Simulation summary

Pd3Te2Se2 (C2/m) / r2SCAN / DOS(EF) (with SOC): 0.46 per eV per atom